DFT results

tetragonal NiPtSi (P4/nmm); DFT-r2SCAN; volume: 12.6 Å³/atom
cubic MgZrRhPd (F4̄3m); DFT-r2SCAN; volume: 16.7 Å³/atom
rhombohedral Rb₂K₂HgAs₂ (R3̄m); r²SCAN+rVV10; volume: 39.5 Å³/atom
orthorhombic Fr₂PtSe₂ (Immm); r²SCAN+rVV10; volume: 32.8 Å³/atom